First-principles data

According to r2SCAN meta-GGA, TiVWMo in F-43m has an interband part of Im ε(ω) at a photon energy of 0.5 eV of 111, an interband part of Im ε(ω) at a photon energy of 0.75 eV of 82, an interband part of Im ε(ω) at a photon energy of 1 eV of 47, an interband part of Im ε(ω) at a photon energy of 1.25 eV of 26, an interband part of Im ε(ω) at a photon energy of 1.5 eV of 21 and an interband part of Im ε(ω) at a photon energy of 2 eV of 23.
According to r2SCAN meta-GGA, AlAg6Ca12 in Im-3, No. 204 has an interband part of Im ε(ω) at a photon energy of 3 eV of 3.8 and an interband part of Im ε(ω) at a photon energy of 5 eV of 2.6.
At the r2SCAN meta-GGA level, Zn2Pt6B in Fm-3m, No. 225 shows an interband part of Im ε(ω) at a photon energy of 3 eV of 11 and an interband part of Im ε(ω) at a photon energy of 5 eV of 7.2.
At the r2SCAN meta-GGA level, Ag3La2Ca in P4/mmm, No. 123 shows an interband part of Im ε(ω) at a photon energy of 3 eV of 7.1 and an interband part of Im ε(ω) at a photon energy of 5 eV of 5.4.
According to r2SCAN meta-GGA, BiPd2Y2 in P4/mbm, No. 127 has an interband part of Im ε(ω) at a photon energy of 0.5 eV of 35, an interband part of Im ε(ω) at a photon energy of 0.75 eV of 22, an interband part of Im ε(ω) at a photon energy of 1 eV of 25, an interband part of Im ε(ω) at a photon energy of 1.25 eV of 29, an interband part of Im ε(ω) at a photon energy of 1.5 eV of 24 and an interband part of Im ε(ω) at a photon energy of 2 eV of 18.
At the r2SCAN meta-GGA level, ScAgSn in P-62m shows an interband part of Im ε(ω) at a photon energy of 3 eV of 13 and an interband part of Im ε(ω) at a photon energy of 5 eV of 9.2.
At the r2SCAN meta-GGA level, Al2PtZr2 in P4/mbm, No. 127 shows an interband part of Im ε(ω) at a photon energy of 3 eV of 14 and an interband part of Im ε(ω) at a photon energy of 5 eV of 9.2.
At the r2SCAN meta-GGA level, Ti4AuSi4 in C2/m shows an interband part of Im ε(ω) at a photon energy of 0.5 eV of 48, an interband part of Im ε(ω) at a photon energy of 0.75 eV of 47, an interband part of Im ε(ω) at a photon energy of 1 eV of 39, an interband part of Im ε(ω) at a photon energy of 1.25 eV of 30, an interband part of Im ε(ω) at a photon energy of 1.5 eV of 24 and an interband part of Im ε(ω) at a photon energy of 2 eV of 20.
At the r2SCAN meta-GGA level, Zn4Au2Hf3 in C2/m, No. 12 shows an interband part of Im ε(ω) at a photon energy of 0.5 eV of 57, an interband part of Im ε(ω) at a photon energy of 0.75 eV of 38, an interband part of Im ε(ω) at a photon energy of 1 eV of 22, an interband part of Im ε(ω) at a photon energy of 1.25 eV of 18, an interband part of Im ε(ω) at a photon energy of 1.5 eV of 18 and an interband part of Im ε(ω) at a photon energy of 2 eV of 22.
At the r2SCAN meta-GGA level, GaIrSc in Pnma, No. 62 shows an interband part of Im ε(ω) at a photon energy of 0.5 eV of 57, an interband part of Im ε(ω) at a photon energy of 0.75 eV of 52, an interband part of Im ε(ω) at a photon energy of 1 eV of 38, an interband part of Im ε(ω) at a photon energy of 1.25 eV of 29, an interband part of Im ε(ω) at a photon energy of 1.5 eV of 26 and an interband part of Im ε(ω) at a photon energy of 2 eV of 17.
At the r²SCAN+rVV10 level, La6SbP2Se3 in C2/m, No. 12 shows an interband part of Im ε(ω) at a photon energy of 3 eV of 5.6 and an interband part of Im ε(ω) at a photon energy of 5 eV of 7.5.
At the r2SCAN meta-GGA level, TiRuRh6 in P4/mmm shows an interband part of Im ε(ω) at a photon energy of 0.5 eV of 138, an interband part of Im ε(ω) at a photon energy of 0.75 eV of 115, an interband part of Im ε(ω) at a photon energy of 1 eV of 75, an interband part of Im ε(ω) at a photon energy of 1.25 eV of 60, an interband part of Im ε(ω) at a photon energy of 1.5 eV of 55 and an interband part of Im ε(ω) at a photon energy of 2 eV of 48.